Within PET-OMat-S (machine-learned potential), an atomically thin sheet of SnS2 (+0.75% biaxial strain in its plane) is found to have a strain energy of 1.179 meV per atom and an avg. in-plane σ_2D (tension > 0) of 0.623 N/m. Within PBEsol, rhombohedral Bi3Sb (R3m, no. 160) (+1.5% biaxial strain in the (0001) plane, other dimensions held) is found to have a strain energy of 5.111 meV per atom and a mean in-plane stress (negative in compression) of 1.598 GPa. Within MACE-MPA-0 (machine-learned potential), monoclinic ZrHfGe2O8 (C2/m, no. 12) (+1.5% uniaxial strain along [010]) is found to have a strain energy of 2.188 meV per atom and a uniaxial stress σ (positive in tension) of 4.063 GPa. tetragonal AgNaCl2 (P4/mmm, no. 123) (+1.6% biaxial strain in the (110) plane) was studied in PBE, where its strain energy equals 1.834 meV per atom and its mean in-plane stress (negative in compression) equals 0.769 GPa. orthorhombic InGa2P2As (Imm2, no. 44) (-2.4% uniaxial strain along [100], other dimensions held) was studied in PBEsol, where its strain energy equals 5.665 meV per atom and its uniaxial stress σ (positive in tension) equals -3.428 GPa. Within PET-OMat-S (machine-learned potential), B20 NiSi (P213, no. 198) (-1% biaxial strain in the (001) plane) is found to have a strain energy of 0.995 meV per atom and a mean in-plane stress (negative in compression) of -1.340 GPa. Within r2SCAN, ScTaO4 (Cmc21) (+2.4% uniaxial strain along [100]) is found to have a strain energy of 4.659 meV per atom and a uniaxial stress σ (positive in tension) of 5.183 GPa. monoclinic NbTaScYO8 (P2, no. 3) (-3.6% uniaxial strain along [001]) was studied in PET-OMat-S (machine-learned potential), where its strain energy equals 10.17 meV per atom and its uniaxial stress σ (positive in tension) equals -7.030 GPa. Within PBE, Na2Te (Fm-3m) (+0.8% uniaxial strain along [111]) is found to have a strain energy of 0.189 meV per atom and a uniaxial stress σ (positive in tension) of 0.231 GPa. Within Stillinger-Weber (force field), tetragonal Hg4S3Te (I-42m, no. 121) (+2.4% biaxial strain in the (001) plane, other dimensions held) is found to have a strain energy of 12.29 meV per atom and a mean in-plane stress (negative in compression) of 2.906 GPa. Within PBE, orthorhombic ZrSi2O6 (C222, no. 21) (+3% shear strain between [001] and [100]) is found to have a strain energy of 0.863 meV per atom and a stress in shear of 0.580 GPa. tetragonal Cu3Co3Fe2 (P4mm, no. 99) (+1.2% biaxial strain in the (001) plane) was studied in SevenNet-0 (machine-learned potential), where its strain energy equals 1.237 meV per atom and its mean in-plane stress (negative in compression) equals 1.413 GPa. Within PBE, zinc blende GaN (F-43m, no. 216) (-1.2% biaxial strain in the (110) plane) is found to have a strain energy of 4.047 meV per atom and a mean in-plane stress (negative in compression) of -4.596 GPa. trigonal Zn5CdS4Se2 (P3m1, no. 156) (+1.6% uniaxial strain along [1-100]) was studied in MACE-MPA-0+D3(BJ) (machine-learned potential), where its strain energy equals 1.218 meV per atom and its uniaxial stress σ (positive in tension) equals 1.135 GPa. Within CHGNet 0.3.0 (machine-learned potential), orthorhombic VCoO4 (Cmmm, no. 65) (+1% biaxial strain in the (010) plane) is found to have a strain energy of 1.646 meV per atom and a mean in-plane stress (negative in compression) of 2.578 GPa. tetragonal Al2Ga3As3Sb2 (I-4m2, no. 119) (+0.75% uniaxial strain along [110]) was studied in PBE, where its strain energy equals 0.280 meV per atom and its uniaxial stress σ (positive in tension) equals 0.492 GPa. Ti2La2O7 pyrochlore (+1.5% uniaxial strain along [110]) was studied in PET-OMAD-S (machine-learned potential), where its strain energy equals 1.461 meV per atom and its uniaxial stress σ (positive in tension) equals 2.312 GPa. Within PBEsol, In5AlN6 (Cm) (+2.25% uniaxial strain along [100]) is found to have a strain energy of 3.655 meV per atom and a uniaxial stress σ (positive in tension) of 3.708 GPa. AlB2-type ZrB2 (P6/mmm) (-3.6% biaxial strain in the (0001) plane, other dimensions held) was studied in PET-MAD-S 1.6 (machine-learned potential), where its strain energy equals 40.64 meV per atom and its mean in-plane stress (negative in compression) equals -19.67 GPa. orthorhombic Ru2Si3 (Pbcn, no. 60) (+1.8% shear strain between [001] and [100]) was studied in SevenNet-0+D3(BJ) (machine-learned potential), where its strain energy equals 0.853 meV per atom and its stress in shear equals 1.120 GPa. ZrTiO4 (Cmmm) (-0.5% biaxial strain in the (001) plane) was studied in rigid-ion Morse (force field), where its strain energy equals 0.851 meV per atom and its mean in-plane stress (negative in compression) equals -2.367 GPa. matlockite-type SrFCl (-2.4% biaxial strain in the (001) plane) was studied in PET-MAD-S 1.6 (machine-learned potential), where its strain energy equals 5.594 meV per atom and its mean in-plane stress (negative in compression) equals -1.965 GPa. Within rigid-ion Morse (force field), MgZn6O7 (R3m) (+2% biaxial strain in the (0001) plane) is found to have a strain energy of 7.139 meV per atom and a mean in-plane stress (negative in compression) of 4.791 GPa. tetragonal InYF6 (P4/mmm, no. 123) (+1.5% biaxial strain in the (110) plane) was studied in r2SCAN, where its strain energy equals 3.493 meV per atom and its mean in-plane stress (negative in compression) equals 1.899 GPa. tetragonal GaInCu2Se4 (I-4, no. 82) (+3% biaxial strain in the (001) plane) was studied in PBE, where its strain energy equals 8.252 meV per atom and its mean in-plane stress (negative in compression) equals 1.836 GPa. Within r2SCAN, ScGaAl2P4 (P4/mmm) (+2% biaxial strain in the (001) plane) (remark: doubtful) is found to have a strain energy of 7.959 meV per atom. Within MACE-MPA-0 (machine-learned potential), hexagonal TaVC2 (P-6, no. 174) (-1.2% biaxial strain in the (11-20) plane) is found to have a strain energy of 2.619 meV per atom and a mean in-plane stress (negative in compression) of -3.237 GPa. Within Buckingham (force field), TiO2(B) (C2/m) (+1.2% uniaxial strain along [001]) is found to have a strain energy of 0.822 meV per atom and a uniaxial stress σ (positive in tension) of 1.922 GPa. rhombohedral Cr3TiO6 (R3, no. 146) (+4.5% shear strain between [1-100] and [0001]) was studied in PET-OMat-S (machine-learned potential), where its strain energy equals 6.454 meV per atom and its stress in shear equals 4.345 GPa. Be2YNbSi2 (P-3m1) (+1% biaxial strain in the (0001) plane) was studied in MACE-MPA-0 (machine-learned potential), where its strain energy equals 2.550 meV per atom and its mean in-plane stress (negative in compression) equals 2.693 GPa. An atomically thin sheet of SnTiSe4 (+4% biaxial strain in its plane) was studied in PET-MAD-S 1.6 (machine-learned potential), where its strain energy equals 28.87 meV per atom and its avg. in-plane σ_2D (tension > 0) equals 2.701 N/m. trigonal AlGaB2N4 (P3m1, no. 156) (+1.5% biaxial strain in the (0001) plane, other dimensions held) was studied in MACE-MPA-0 (machine-learned potential), where its strain energy equals 6.599 meV per atom and its mean in-plane stress (negative in compression) equals 8.155 GPa.